Simulation summary

[HSE06] Ga4Al3P6As in No. 160: calculated energy band gap = 2.07 eV
[HSE06] HgIn4P4Se in No. 160: calculated lowest direct band-gap energy E_dir = 1.038 eV
[LAK] TaTcIrAl in No. 215: D(E) averaged from about 0.4 eV below to about 0.4 eV above EF = 0.171 states/eV per atom, relative energy vs. F-43m ordering = 48.30 meV per atom
[r2SCAN] Ba2SrZr2HfO9 in No. 164: volume = 14.5 Å³/atom
[r2SCAN] Co4ZnSi3 in R3, -2.4% biaxial strain in the (0001) plane, other dimensions held (remark: doubtful): total energy per atom referenced to zero strain = 22.25 meV per atom
[LC-ωPBE] AsTe2 in C2/m (remark: doubtful: the k-points may have missed a band edge, or a crossing of bands): calculated lowest direct band-gap energy E_dir = 6.082 eV
[HSE06+D3] carbon dioxide in No. 60, at 2 GPa: longest C–neighbour distance in the first coordination sphere = 1.161 Å
[RPA@r2SCAN] Ti3CrC4 in No. 166 (remark: doubtful: it includes the strain energy of another functional's geometry): E_f = -0.65 eV atom⁻¹
[r2SCAN] Ru5Ir2Ni in No. 166: volume = 13.8 Å³/atom
[HSE06] Ti4PtNiAl6 in No. 44, +0.5% biaxial strain in the (001) plane: D(E) averaged from about 0.4 eV below to about 0.4 eV above EF = 0.465 states/eV per atom, total energy per atom referenced to zero strain = 0.597 meV per atom, average of the two in-plane principal stresses (tension taken as positive) = 1.169 GPa
[LDA] NpAu2Sn2 in No. 139 (remark: not the ground state): D(E) averaged from about 0.2 eV below to about 0.2 eV above EF = 2.507 states/eV per atom, spin polarisation near the Fermi level = 88.91 %, largest local magnetic moment (spin contribution) = 3.986 μ_B
[SevenNet-0 (machine-learned potential)] CuIrCoSn in No. 216: volume = 14.3 Å³/atom